The (11-24) surface plane of PdSrAs (P63/mmc, hexagonal) was studied in DFT (r2SCAN), where its WF equals 3.6 eV.
The (112) surface plane of W3Ta4Ti (Pmmm, orthorhombic) was studied in DFT (PBEsol), where its WF equals 4.8 eV.
Within DFT (r2SCAN), the (221) surface plane of B2 RhZr is found to have a WF of 3.5 eV.
Within DFT (r2SCAN), the (110) surface of beta1-NiZn (P4/mmm) (no spin) is found to have a WF of 4.5 eV.
Within DFT (r2SCAN), the (0001) surface of LaHf2N3 (P-3m1) is found to have a WF of 3.1 eV.
The (310) surface of Fe5Ga3Ge2 (C2/m) was studied in DFT (r2SCAN), where its WF equals 4.3 eV.
The (11-21) surface plane of Al3Ni2Th (P6/mmm, hexagonal) (NSP calculation) was studied in DFT (r2SCAN), where its WF equals 4.0 eV.
Within DFT (r2SCAN), the (103) surface of Y2In (Pnma) is found to have a WF of 3.3 eV.
Within r²SCAN+rVV10, the (21-31) surface plane of Al3ReY2 (R-3m, rhombohedral) is found to have a WF of 3.5 eV.
Within DFT (r2SCAN), the (101) surface plane of Ga4Co2Mn (P4/mmm, tetragonal) is found to have a WF of 4.3 eV.
The (105) surface plane of CoFe4 (I4/mmm, tetragonal) was studied in DFT (r2SCAN), where its WF equals 4.9 eV.
Within r²SCAN+rVV10, the (201) surface plane of η2-AlCu (C2/m, monoclinic) is found to have a WF of 4.3 eV.
The (110) surface of Nb2CuSi2 (Immm) was studied in DFT (r2SCAN), where its WF equals 4.5 eV.
Within r²SCAN+rVV10, the (01-11) surface plane of Zr2BiO2 (P-3m1, trigonal) is found to have a WF of 3.6 eV.
The (0001) surface plane of Pd2Rh3 (R-3m, rhombohedral) was studied in RPBE, where its WF equals 4.9 eV.
The (10-1) surface plane of Sc6As5Se (C2/m, monoclinic) was studied in r²SCAN+rVV10, where its WF equals 3.9 eV.
Within r²SCAN+rVV10, the (11-1) surface plane of Ga9Ba19N9 (C2/m, monoclinic) is found to have a WF of 2.2 eV.
The (010) surface plane of GaZr2Y (Cmcm, orthorhombic) was studied in r²SCAN+rVV10, where its WF equals 3.1 eV.
The (12-3) surface of Ti3VMo (P21/m) was studied in DFT (r2SCAN), where its WF equals 3.4 eV.
Within DFT (r2SCAN), the (001) surface plane of PtCaGe2 (Immm, orthorhombic) is found to have a WF of 3.5 eV.
The (023) surface of Sc4TeS2 (Cmcm) was studied in r²SCAN+rVV10, where its WF equals 3.2 eV.
Within DFT (r2SCAN), the (10-10) surface plane of AlTi4CO2 (P63/mmc, hexagonal) is found to have a WF of 3.3 eV.
Within DFT (r2SCAN), the (012) surface of Er2Au (Pnma) is found to have a WF of 3.2 eV.
Within DFT (r2SCAN), the (10-14) surface of Er3Ni7Be2 (R-3m) (no spin) is found to have a WF of 3.4 eV.
Within DFT (r2SCAN), the (210) surface plane of RhMnGe (Pnma, orthorhombic) is found to have a WF of 4.5 eV.
The (110) surface plane of Al2FeMnCr2 (P4mm, tetragonal) was studied in DFT (r2SCAN), where its WF equals 4.7 eV.
Within DFT (r2SCAN), the (010) surface of Y2HfN3 (Immm) is found to have a WF of 1.5 eV.
Within r²SCAN+rVV10, the (0001) surface of Cu2PdTe6 (P-31m) is found to have a WF of 5.0 eV.
Within r²SCAN+D4, the (20-1) surface of ZrNb2Te6 (C2/m) is found to have a WF of 4.9 eV.
The (001) surface plane of Rh2KP2 (I4/mmm, tetragonal) was studied in DFT (r2SCAN), where its WF equals 1.1 eV.
The (116) surface plane of Fe2ZrSi2 (I4/mmm, tetragonal) was studied in DFT (r2SCAN), where its WF equals 4.3 eV.
Within DFT (PBEsol), the (30-31) surface plane of Ti3Hf (P63/mmc, hexagonal) is found to have a WF of 4.0 eV.